[r²SCAN] alpha-quartz SiO2 (space group P3221), Al on Si's site next to N on O's site, in its lowest form at each charge (remark: the supercell may bias an open shell's anisotropy; depends on the cell's size; not checked against measurements): sensitivity of the defect formation energy to biaxial tensile strain in the (001) plane, charge state +1, electron chemical potential at the VBM = -51 meV/%, rate of change of the formation energy with uniaxial-stress tensile strain along [100], q = +1, Fermi energy at the valence band edge, lowest value over orientations = -96 meV/%, strain coefficient of the formation energy (tension positive) for uniaxial loading along [100] with free lateral relaxation, most positive over orientations, charge +1, Fermi level at E_V = 65 meV/%
[rev-vdW-DF2] unmodified silver (111), ordered monolayer of the sulfonic acid C18H38O3S (R-SO3H → RSO3* + ½ H2, R = octadecyl), grafting density 3.97 molecules/nm², 2 per simulation cell (remark: this kind of calculation missed its lab check; such changes were mostly too negative): work function shift ΔΦ on coating = -1.04 eV
[LAK on r2SCAN geometries] amorphous oxide with a metal composition of In:Ga:Zn = 1:3:6, O atom (bonded to 2 Ga and 2 Zn; 3.44 Å from the defect) at an O vacancy (charge 0; the missing O was bonded to 1 Ga and 3 Zn; nearest metals Ga at 1.6 Å, Zn at 1.7 Å, Zn at 1.8 Å, Zn at 2.7 Å and Zn at 3.0 Å) (remark: such values missed their lab check; a learned potential made the glass): ¹⁷O quadrupolar coupling constant C_Q = 2.01 MHz
[HSE06 on r2SCAN geometries] amorphous In-Ga-Zn oxide (In:Ga:Zn = 3:2:1), O atom (bonded to 2 In and 1 Ga; 3.36 Å from the defect) at an O vacancy holding two H (charge 0; as two H on metals; the missing O was bonded to 2 In, 1 Ga and 1 Zn; nearest metals Zn at 1.7 Å, Ga at 2.0 Å, In at 2.8 Å, In at 2.8 Å and In at 3.2 Å) (remark: such values missed their lab check; a learned potential made the glass; includes a lasting rearrangement of the glass): ¹⁷O quadrupolar coupling constant C_Q = 4.58 MHz
[DD-r2SCAN] carbon (space group Fd-3m, No. 227), substitutional Al atom complexed with a monovacancy (AlC–VC), net spin moment: 2 μB for charge -1, 1 μB for charge -2: mass-weighted atomic displacement between the relaxed -1 and -2 charge states = 0.60 amu^½ Å, largest atomic displacement between the -1 and -2 charge states = 0.10 Å
[r2SCAN+rVV10+SOC] zirconium adatom on free-standing monolayer hexagonal BN (remark: the conduction band edge is a weakly bound state; such values missed their lab check): charge-state transition level (+2/+1) under the CBM = 6.84 eV, charge-state transition level (+1/0) under the CBM = 3.28 eV
[r2SCAN+rVV10//rev-vdW-DF2] Mo(N(CH3)2)4 adsorbed on Mo(321) precovered with 10.8 H per nm², A = 1.67 nm² (remark: the same calculation in rev-vdW-DF2 missed its lab check on clean surfaces; an adsorbed state may be short-lived): coverage-induced change in adsorption energy from the clean surface (positive if weaker) = 1.49 eV
[r²SCAN] polar orthorhombic Hf0.5Zr0.5O2 (space group 29) with cation-site Tb at 6.25% and compensating O vacancies on 1.56% of the O sublattice, zero stress, single Hf15Zr15Tb2O63 SQS, homogeneous polarization switching via Pbcm, O ions crossing the cation planes (remark: not checked against measurements): switching barrier E_b = 155.0 meV per formula unit, ΔE between final and initial polarization states, E_final − E_initial, with dopants kept on their original sites = 4.0 meV per formula unit, ferroelectric polarization P_s along c, half of the total reversal 2P_s = 67.5 μC cm⁻²
[GGA-PBEsol] Ru(0001) (clean), band of the C-H stretch of CH bonded to two C and two Ru (one mode per cell) at the reacting site before the step C5H5* → C5H4* + H* (earlier: Cp is adsorbed alone), simulation cell of 1.0 nm²: avg. bond length (stretching bonds) = 1.101 Å
[r²SCAN] amorphous Ga-Zn oxide (Ga:Zn = 2:1), O atom (bonded to 2 Ga and 1 Zn; 3.52 Å from the defect) at interstitial H (charge +1; as a hydroxyl; nearest metals Ga at 2.3 Å, Ga at 2.4 Å, Ga at 2.6 Å, Zn at 2.6 Å and Zn at 3.0 Å) (remark: such values missed their lab check; a learned potential made the glass): ¹⁷O quadrupolar coupling constant C_Q = 6.01 MHz, η_Q = 0.31
[DLPNO-CCSD(T)/CBS//B3LYP-D4 plus ωB97M-V/SMD solvation] Si–Si bond rupture in aqueous medium with HF as the etching species (silicon represented by the cluster SiH2(SiH3)–SiH3), with 2 extra explicit water molecules and 1 M etchant, via an associative route (remark: this method missed its lab check): free energy of activation ΔG_act (25 °C, max. rise from reactants or any prior minimum) = 139.4 kJ/mol, log10 of the reaction rate per bond in 1/s from the Eyring equation at 25 °C with 1 M etchant = -11.6
[r²SCAN] diamond cubic Si (space group Fd-3m), Pt on Si's site next to interstitial Li, charge -1, Cs symmetry, atom: the defect's Li, with 1 Pt and 9 Si as neighbours (remark: the ground state's spin is unsure): on-site IFC along the stiffest principal axis (rest of the lattice fixed) = 5.52 eV/Å², on-site IFC (intermediate axis, other atoms fixed) = 4.02 eV/Å², on-site force constant along the softest direction (all other atoms fixed) = 4.01 eV/Å²
[r2SCAN+rVV10 on r2SCAN geometries] single layer of MoS2, one impact of a neutral 50 eV Ar atom, 75° off-normal incidence, aimed along a line 1.18 Å from one top-layer S atom and 0.63 Å from another, substrate temperature 0 K, at the instant of maximum force on the projectile (remark: not checked against measurements; one trajectory, not a mean): potential energy referenced to the undisturbed surface and a distant projectile = 5.98 eV
[r2SCAN+rVV10] HF-covered rutile SnO2(110) (4.7 HF/nm², initially bare), cell area 1.29 nm² (remark: sensitive to the slab's thickness): E_HOMO of the slab's top half (vs. vacuum level) = -8.61 eV, E_LUMO − E_vac for the upper half of the slab = -5.86 eV
[HSE06] α-alumina (space group R-3c, No. 167), F replacing O complexed with Zr replacing Al (FO–ZrAl), charge +1, spin 1/2, about C1 symmetry, nucleus: F with 2 Al at 1.79 to 1.98 Å and 1 Zr at 2.12 Å, part of the defect, 2.12 Å from the atom with the most spin (remark: in a test radical the isotropic part was over 25% off the all-electron value): Fermi contact hyperfine constant for ¹⁹F = 149 MHz, ¹⁹F dipolar hyperfine coupling T (A∥ = A_iso + 2T) = 57.5 MHz
[r²SCAN] O vacancy in the near-interface region of amorphous Al2O3 on (001)-oriented bixbyite In2O3, 4.1 Å from interface 2 in a-Al2O3, coordinated by 3 Al (remark: one site in one model; one charge is only metastable; a nearby site is lower; a lower state of another sort isn't counted; not converged with the cell's size; a lower structure may be missing; the same calculation in HSE06 missed its lab check): (+2/0) charge-transition level measured from the valence-band top of bixbyite In2O3 = 3.56 eV
[transition-state theory with Eckart tunneling on CCSD(T)//ωB97X-D3(BJ)] protonolysis reaction Ta(CH3)Cl2F2(g) + HF(g) → TaCl2F3(g) + CH4(g) (remark: the same calculation in ωB97M-V missed its lab check on rates; its basis overbinds saddles with such heavy atoms, so the barrier is probably too low): log10 of the high-pressure-limit rate constant (cm³ molecule⁻¹ s⁻¹) at 100 °C = -16.4, log10 of the high-pressure-limit rate constant (cm³ molecule⁻¹ s⁻¹) at 200 °C = -15.9, log10 of the high-pressure-limit rate constant (cm³ molecule⁻¹ s⁻¹) at 300 °C = -15.5, log10 of the high-pressure-limit rate constant (cm³ molecule⁻¹ s⁻¹) at 400 °C = -15.2
[r²SCAN] interstitial H near the interfaces of the Hf0.5Zr0.5O2/SiO2 stack on Si(001), 1.3 Å into the amorphous SiO2 from interface 1, the upper (001) face of Si against SiO2, bonded to 1 Si at charge +1, bonded to 1 Si at charge -1, Fermi level at the VBM of Si, against H2 molecules (remark: one site in one model; its rebonding leaves an atom further out short of a bond; not checked against measurements): E^f (q = 0) = 1.05 eV
[one-shot HSE06 on r2SCAN+rVV10 orbitals and geometries] free-standing α-PbO2-type (Pbcn) GeO2(001) slab with 6 cation layers, Miller indices referred to a 4.3 × 5.3 × 4.8 Å cell, 2×1 surface cell, 5 H2O adsorbed per 46 Å² cell on each surface (remark: not checked against measurements; some molecules are loosely bound and turn easily; sensitive to the arrangement of H; the k-mesh can miss a band edge): two-surface average ionization energy (IE) = 8.19 eV, electron affinity referenced to the mean vacuum level of the two surfaces = 3.83 eV, calculated electronic band gap (counting any surface states) = 4.36 eV
[r²SCAN] amorphous In-Ga-O with In:Ga = 1:5, Ga atom (bonded to 4 O; 3.83 Å from the defect) at interstitial H (charge -1; as a hydroxyl; nearest metals Ga at 2.4 Å, In at 2.6 Å, Ga at 2.7 Å, Ga at 2.9 Å and Ga at 2.9 Å) (remark: not checked against measurements; a learned potential made the glass; metals trap two of the electrons, and in HSE06 such forms are almost never as stable as charge +1; without the cell's charged background, about 0.2 eV higher per unit of positive charge; with the core hole its sign may differ): initial-state ΔBE(Ga 1s) vs. the Ga mean in the defect-free film = -0.19 eV, initial-state gallium 1s core-electron binding energy minus that of the same atom without the defect = 0.04 eV
[r²SCAN] amorphous oxide with a metal composition of In:Ga:Zn = 5:1:6, In atom (bonded to 5 O; 3.62 Å from the defect) at an O vacancy holding one H (charge +1; as H on metal; the missing O was bonded to 2 In and 1 Ga; nearest metals Ga at 1.8 Å, In at 2.5 Å, In at 2.5 Å, Zn at 3.2 Å and In at 3.6 Å) (remark: not checked against measurements; a learned potential made the glass; without the cell's charged background, about 0.2 eV higher per unit of positive charge; with the core hole its sign may differ): initial-state ΔBE(In 1s) vs. the In mean in the defect-free film = 0.09 eV, initial-state indium 1s core-electron binding energy minus that of the same atom without the defect = 0.02 eV
[GGA-PBEsol] antipolar o-HfO2 (Pbca) with 6.25% Gd cation substitution compensated by 1.56% vacancies on the O sublattice, +3% biaxial strain relative to the polar phase's (111) plane, lowest-energy orientation for this phase, one Hf30Gd2O63 SQS cell (remark: not checked against measurements): shortest pseudocubic lattice parameter = 5.117 Å, intermediate-length cell edge in the pseudocubic setting = 5.128 Å, longest pseudocubic lattice parameter = 5.283 Å
[r2SCAN+rVV10] orthorhombic (Pca2_1) Hf0.5Zr0.5O2(001) ferroelectric capacitor with Ti-terminated TiN(111) electrodes at zero bias, 8 cation planes thick, ordered alloy, rock-salt TiN strained to fit the film, abrupt single-domain model, polarization counted from cubic fluorite, with Nb in place of all the outermost cations and 1/2 O added for each outermost cation at its top interface, polarized away from the top interface, at the interface that the polarization points toward (remark: not checked against measurements; the film became distorted at an interface; the film reconstructed here): areal density of Zr(film)–Ti(electrode) contacts = 13.9 per nm², shortest Zr(film)–Ti(electrode) distance = 2.90 Å, mean interfacial bond length between film Zr and electrode Ti = 3.38 Å
[r2SCAN+rVV10] initially unpassivated palladium (111) surface with chlorine adsorbed to an areal density of 5.1 atoms/nm², cell area 0.79 nm² (remark: from a provisional projection; its electronic state is in doubt; r2SCAN+rVV10's magnetism here may be an artefact): pre-modification mean ICOHP of the Pd-Pd back bonds that survive, at surface Pd that becomes bonded to 1 added Cl = -0.91 eV, mean ICOHP of remaining palladium–palladium back bonds after the modification at surface Pd attached to 1 added Cl = -0.84 eV
[GGA-PBEsol] 2H-tungsten diselenide, O replacing Se complexed with the W vacancy (OSe–VW), 2H polytype, at the measured lattice, charge -1, Cs symmetry, local vibrational mode: the 3rd highest of 4 (remark: the ground state's spin is unsure; may lie within the host's longitudinal optical band): harmonic vibrational wavenumber = 303 cm⁻¹
[LC-ωPBE-D3(BJ)/SMD//B3LYP-D4] the aqueous cleavage of the B-O bond of B(OH)2-OSi(OH)3 (a cluster model of borosilicate glass) by OH⁻, 2 further explicit waters, etchant at 1 mol/L, associative path (remark: this method missed its lab check): free energy of activation ΔG_act (25 °C, max. rise from reactants or any prior minimum) = 56.1 kJ/mol, log10 of the reaction rate per bond in 1/s from the Eyring equation at 25 °C with 1 M etchant = 3.0
[r2SCAN ΔSCF on r2SCAN+rVV10 geometries] chlorine-passivated Si0.5Ge0.5(100)-2×1 surface (one Cl on each dimer atom), Zn atom (in C2H5Zn; bonded to C, and to 2 Cl of the surface) of reacted ZnEt2 (split into C2H5ClZn (with Cl from the slab, on Cl) and C2H5 (on Ge)), at a coverage of 0.82/nm² (remark: not checked against measurements; one random arrangement of the alloy; other products may be lower): Zn 2p3/2 BE shift referenced to Zn bonded to 2 C in the free diethylzinc molecule = -0.43 eV, initial-state part of the Zn 2p3/2 shift (relative to Zn bonded to 2 C in gaseous ZnEt2) = 1.10 eV, final-state (screening) part of the Zn 2p3/2 shift (relative to Zn bonded to 2 C in gaseous ZnEt2) = -1.53 eV
[r2SCAN+rVV10 on r2SCAN geometries] amorphous GeSe with one added Ru atom, q = 0, mean over supercells (remark: not checked against measurements; a learned potential made the glass; a saddle is unconfirmed): overall barrier to travel 10 Å from the most stable position = 2.78 eV
[RPBE on rescaled r2SCAN geometries] tantalum phosphide (space group I41md, No. 109), free-standing [100] nanowire (d = 2.05 nm), 70 atoms/cell, cell formula Ta35P35, 300 K, I ∥ wire axis (remark: not checked against measurements; partly reconstructed from the ideal cut; the k-mesh may miscount a channel): ballistic-limit conductance (chemical potential shift Δμ = -0.2 eV) = 8.32 G₀, ballistic-limit conductance (chemical potential shift Δμ = -0.1 eV) = 8.65 G₀, ballistic-limit conductance (chemical potential shift Δμ = +0.1 eV) = 9.62 G₀, ballistic-limit conductance (chemical potential shift Δμ = +0.2 eV) = 9.89 G₀
[r²SCAN] tantalum nitride (space group P-62m, No. 189), Pt diffusing interstitially (remark: not checked against measurements; may not be converged with the cell's size): solution energy at the highest saddle point, relative to bulk Pt = 11.01 eV
[binary-encounter-Bethe (BEB) theory on G0W0 levels//ωB97X-D3(BJ)] gaseous SnH2(NHMe2), name: (dimethylamine)dihydridotin (remark: not checked against measurements): 8 eV total electron ionisation (EI) cross-section = 0.177 Å², 10 eV total electron ionisation (EI) cross-section = 1.11 Å², 12 eV total electron ionisation (EI) cross-section = 2.40 Å², 15 eV total electron ionisation (EI) cross-section = 4.19 Å², 20 eV total electron ionisation (EI) cross-section = 7.46 Å², 30 eV total electron ionisation (EI) cross-section = 11.6 Å²
[r2SCAN on HSE06 geometries] magnesium oxide, B replacing Mg complexed with Sc replacing Mg (BMg–ScMg), charge +1, spin 1/2, about Cs symmetry, nucleus: Sc with 6 O at 2.04 to 2.19 Å, part of the defect, 3.45 Å from the atom with the most spin (remark: not checked against measurements; the sign means little, as η is near 1): ⁴⁵Sc quadrupolar coupling constant C_Q = 11.2 MHz